Computed values

Formula	Case	Functional	Remark	Result
interstitial O near the SiO2/Si0.5Ge0.5(001) interface, with Si0.5Ge0.5 strained to match Si	1.7 Å into the Si0.5Ge0.5 from interface 1, 2 Si neighbours at charge 0, 3 Si at charge -2	HSE06 hybrid DFT	one site in one model; one charge is only metastable; its depth differs with its charge; this method missed its lab check	Fermi level above the amorphous SiO2 VBM at which charge states 0 and -2 have equal formation energy 6.41 eV; EC − Et (0/-2, a-SiO2) 1.06 eV
near-interface O vacancy in a-SiO2/β-Ga2O3(010)	d = 0.4 Å from interface 1 into a-SiO2, first shell 2 Ga / 1 Si	HSE06 hybrid DFT	one site in one model; a metastable level; not converged with the cell's size; this method missed its lab check	Fermi level above the amorphous SiO2 VBM at which charge states +1 and 0 have equal formation energy 2.97 eV; EC − Et (+1/0, a-SiO2) 4.51 eV
interstitial H near the interface of orthorhombic HfO2(100) on amorphous SiO2	1.0 Å into the amorphous SiO2 from interface 2, bonded to 1 O at charge +1, bonded to 1 Hf + 1 Si at charge -1	HSE06 hybrid DFT	one site in one model; a metastable level; the H stays a proton, with its electrons on the stack's own atoms; this method missed its lab check	Fermi level above the amorphous SiO2 VBM at which charge states 0 and -1 have equal formation energy 4.02 eV; EC − Et (0/-1, a-SiO2) 3.46 eV
Si_C substitutional defect near the nitrided SiO2/4H-SiC(11-20) interface	in 4H-SiC, 2.1 Å from interface 2, site coordinated by 4 Si	HSE06 hybrid DFT	one site in one model; this method missed its lab check	Fermi level above the amorphous SiO2 VBM at which charge states +1 and 0 have equal formation energy 2.88 eV; EC − Et (+1/0, a-SiO2) 4.60 eV